Computed values

C18H8N4S2 (C2/m), at 1 GPa | TASK | computed band gap 0.66 eV
CsOsBr₆ (cesium osmium bromide) (R3̄m), P = 1 GPa | N12-SX | net magnetization 0.38 Bohr magnetons per atom
ordered Sr₀.₅Ca₀.₅Bi₂O₄ (Cm) | LDA (remark: doubtful) | direction-averaged hole mass m_h (harmonic mean) 2.011 mₑ
ScGaGe (Cmcm) | PET-OMat-S (machine-learned potential) | cell volume per atom 18.6 A^3/atom
V2MoO8 (Cmm2), -1% biaxial strain in the (010) plane | r2SCAN | longest V–neighbour distance in the first coordination sphere 2.025 Å | perpendicular strain ε_⊥ along the (010) normal 0.568 %
La4Zn2Al (R-3m) | LDA | computed band gap 0.00 eV
AlHf₄C₂Se (P6̄m2), +1.5% (0001) biaxial strain, out-of-plane dimension fixed | SG4 | electronic density of states near the Fermi level (within about 0.2 eV) 0.190 states/eV per atom | E(ε) − E(0) 8.320 meV per atom | average in-plane stress (tensile positive) 5.494 GPa
Pd2CuAl (Fm-3m) | PBEsol+DMFT | computed band gap 0.00 eV